DFT results

[r²SCAN ΔSCF on r²SCAN+rVV10 geometries] (101)-oriented α-cristobalite SiO₂ with a single-silanol surface concentration of 4.9 × 10¹⁴ cm⁻², surface O atom (bonded to Si, and to Sb of the adsorbate; 0.4 Å below the adsorbate-free surface's top heavy atom) beside the adsorbed product of the step O-SbCl2* + Sb(SiMe3)3 → O-SbCl(Sb(SiMe3)2)* + SiMe3Cl (earlier: SbCl3 binds at O-H and loses Cl as HCl), coverage 0.61 × 10¹⁴ cm⁻² (remark: its lab check passed, but had no case like this; the product may have lower forms; less sure, as electrons probably drifted into a level that the hole pulls down): O 1s BE (vs. E_vac of the adsorbate-free surface, one-point calibration to experiment) = 536.69 eV, O 1s core-level shift with respect to the substrate line = -1.28 eV, final-state contribution to the O 1s core-level shift relative to the substrate peak = -0.95 eV
[HSE06 on r²SCAN geometries] non-crystalline In-Ga oxide of metal composition In:Ga = 1:2, O atom (bonded to 3 Ga; 3.31 Å from the defect) at interstitial H (charge -1; as H on metal; nearest metals Ga at 1.5 Å, In at 2.7 Å, Ga at 2.8 Å, Ga at 3.5 Å and Ga at 3.6 Å) (remark: such values missed their lab check; a learned potential made the glass; usually not the lowest form at this charge; includes a lasting rearrangement of the glass): ¹⁷O quadrupole coupling C_Q (eQV_zz/h) = 5.13 MHz
[r²SCAN+rVV10//rev-vdW-DF2] Zr(CH3C(CH2)CH3)Br3 adsorbed on Al-terminated D023-ZrAl3(110) (remark: the same calculation in rev-vdW-DF2 missed its lab check): formation energy referenced to solid Zr and gas-phase HBr, CH₄ and H₂ = -3.89 eV
[optB88-vdW//rev-vdW-DF2] the reaction AlH2(CH3)* → AlH(CH3)* + H* on Al/Cu-terminated η2-CuAl(001) (axes b < c < a) (remark: this method puts whole depositions too far uphill): reaction energy with each species adsorbed separately = 0.12 eV
[r²SCAN+rVV10] Ge(100)-2×1 saturated with one SH and one H per dimer (SH groups aligned on one side of the row), band of the symmetric Si-C stretch of CH3 bonded to Si (one mode per cell) at the reacting site after the step S-H* + SiMe3(NMe2) → S-SiMe3* + HNMe2, lateral cell size 1.3 nm² (remark: the product may have lower forms): band position (harmonic approximation) = 632 cm-1, harmonic frequency of the deuterated isotopologue (D replacing H) = 564 cm-1
[r²SCAN ΔSCF on HSE06 geometries] HfO₂/SiO₂ gate stack on Si₀.₅Ge₀.₅(001) biaxially strained to Si, Si atom (bonded to 4 Si at 2.35 to 2.37 Å; 2.8 Å from the defect's centre; 7.4 Å into the Si0.5Ge0.5 from the Si0.5Ge0.5/SiO2 interface at the channel's upper face) at interstitial H (charge -1; 7.2 Å into the Si0.5Ge0.5 from the Si0.5Ge0.5/SiO2 interface at the channel's upper face) in a stack (remark: atoms' shifts narrowly missed their lab check; one small model of the interface; the alloy is an ordered stand-in; the frozen core made Si's shifts 12% too large in test molecules): Si 2p core-level shift (CLS) from the mean binding energy inside the Si₀.₅Ge₀.₅ in the absence of the defect = -0.29 eV
[r²SCAN+rVV10] (2×2) adatom and rest-atom reconstruction of bare Si(111), surface Si atom (bonded to 3 Si, and to Ga of the adsorbate; 1.1 Å below the adsorbate-free surface's top heavy atom) beside reacted GaMe3 (split into C2H6Ga (on Si) and CH3 (on Si)), coverage 0.65 × 10¹⁴ cm⁻² (remark: the real surface's full reconstruction is left out; other products may be lower): d_Si-Si = 2.34 Å, d(Si–Ga_ads) = 2.41 Å
[r²SCAN+rVV10] silicon oxycarbide (amorphous, 9 at% C, 0 at% H, model formula Si₄₂C₁₀O₆₄), reaction Si-C + CH3OH → Si-OCH3 + H-C of one molecule with one Si-C bond, at one 2.05 Å bond picked for a low transition state, with the attacked Si bonded to 2 O and 2 C, and the leaving C to 4 Si at angles of 100°, 101° and 113° to the bond, with the molecule beside it, before it reacts (remark: the glass is a bond-switching model): r(Si_attacked–C_leaving) = 2.05 Å, internuclear distance r between the attacked silicon and the oxygen of the attacking molecule = 5.59 Å, O(molecule)–H(transferred) distance = 0.97 Å, distance of the transferred hydrogen atom from the leaving carbon atom = 6.97 Å
[r²SCAN+rVV10] hydroxyl-terminated hexagonal La₂O₃(0001) with a surface OH density of 10.0 nm⁻², reaction O-H* + TaCl5 → O-TaCl4* + HCl (first ligand exchange), 1.20 nm² slab cell (remark: not checked against measurements; other bonds change too): binding energy before reaction (negative if bound) = -4.10 eV
[HSE06 on r²SCAN geometries] amorphous In-Ga-Zn oxide (In:Ga:Zn = 4:2:3), O atom (bonded to 3 In and 1 Zn; 2.51 Å from the defect) at an O vacancy holding one H (charge -1; as H on metal; the missing O was bonded to 1 In, 1 Ga and 2 Zn; nearest metals Zn at 1.6 Å, Ga at 1.7 Å, Zn at 2.0 Å, In at 2.6 Å and Zn at 3.2 Å) (remark: such values missed their lab check; a learned potential made the glass; it may ionize in a larger cell; metals trap two of the electrons, and in HSE06 such forms are almost never as stable as charge +1): ¹⁷O quadrupole coupling C_Q (eQV_zz/h) = 2.03 MHz
[ωB97M-V/C-PCM//B3LYP-D4] Si-N bond cleavage in SiF₃-N(SiH₃)₂ (silicon nitride cluster model) by CH3COOH in water, associative attack at 1 molar etchant, with 3 more water molecules included explicitly (remark: this method missed its lab check; in ωB97M-V/SMD it lies below a neighboring minimum, so is no barrier from that side): Gibbs free energy of the second transition state (H transfer) relative to the separated reactants at 25 °C = 20.0 kJ/mol
[HSE06 (partly with r²SCAN force constants) + T-matrix and Boltzmann transport] zinc-blende InP [F-43m], interstitial Cu, charge +1, no free-carrier scattering, 1e20 defects/cm³ (remark: the same calculation in r2SCAN missed its lab check on dopants that give free carriers; the defect's scattering is probably a little low; rough, as it relaxed to another structure than r2SCAN's; that move may be an artifact of one k-point): lattice thermal conductivity at 300 K with a boundary scattering length of 20 nm = 3.92 W/m-K, lattice thermal conductivity at 300 K with a boundary scattering length of 100 nm = 8.68 W/m-K, lattice thermal conductivity at 300 K with a boundary scattering length of 1000 nm = 16.9 W/m-K
[r²SCAN] 4H polytype of SiC (P6₃mc) with selenium substituted for 6.25% of its carbon atoms (3.0×10²¹ dopants per cm³), ordered neutral h-site dopants, 4 Si neighbors, undoped-host lattice (r2SCAN), site sym. 3m, w/o SOC (remark: not checked against measurements; the structure may be peculiar to so small a cell; another form is close in energy, and other methods may prefer it): calculated average energy of the dopant-induced band in the gap above Ev = 0.96 eV, calculated in-gap impurity band minimum (energy above the VBM) = 0.00 eV, calculated in-gap impurity band maximum above the valence band edge = 1.52 eV, filling fraction of the dopant-induced band in the gap = 100 %, weight of the in-gap impurity states on the Se site = 10 %, degree of localisation of the in-gap impurity band on the atoms neighbouring Se = 36 %
[rev-vdW-DF2] CH₃CNCH₃ on the Al-terminated (100) surface of NiAl: minimum adsorbate–surface C–Al distance = 2.07 Å, minimum adsorbate–surface N–Al distance = 2.00 Å, length of the C–C bond in the adsorbed state = 1.52 Å, maximum C-N bond length within the adsorbate = 1.55 Å
[r²SCAN+rVV10] isolated Sn adatom at the B-type step (triangular microfacet) on Ir(111) (remark: the program warned about an electronic state): d(Ir)_min at the bottom of the step = 2.74 Å, QTAIM charge at the foot of the step = 0.65 e, unsigned Hirshfeld atomic spin moment at the foot of the step = 0.00 μB
[rev-vdW-DF2] reaction Sc(Me-amd)3(g) + 13/2 Si2Cl6(g) → ScSi(s) + 12 SiCl2(g) + 3 C2H2(g) + 6 HCN(g) + 15 HCl(g), Me-amd: N,N'-dimethylacetamidinate (remark: this method missed its lab check, putting depositions too far uphill): ΔE_elec of reaction = 49.36 eV, reaction free energy ΔG(T = 200 °C, pi = 1 bar for each gas) = 25.17 eV, reaction free energy ΔG(T = 300 °C, pi = 1 bar for each gas) = 20.78 eV, reaction free energy ΔG(T = 400 °C, pi = 1 bar for each gas) = 16.41 eV